| crystal | system | theory | remark | E_ads before reaction (negative = bound) [eV] | E(separated products) − E(separated reactants) [eV] | energy of the adsorbed products relative to the separated reactants, before desorption [eV] | desorption energy of the gaseous product [eV] |
|---|---|---|---|---|---|---|---|
| α-quartz SiO₂(0001) carrying 9.7 geminal silanols per nm² of surface | reaction O-H* + InMe3 → O-InMe2* + CH4 (first ligand exchange), 1.44 nm² cell | r2SCAN+rVV10 | not checked against measurements | -0.79 | -2.08 | -2.25 | 0.16 |